{"formula": "BH2 on the (110) surface of molybdenum precovered with 8.0 oxygen atoms per nm²", "case": "A = 1.12 nm²", "xc": "rev-vdW-DF2", "minimum adsorbate–surface B–Mo distance [angstrom]": 2.17, "minimum adsorbate–surface H–Mo distance [angstrom]": 2.15, "B-H bond length of the adsorbed species [angstrom]": 1.22}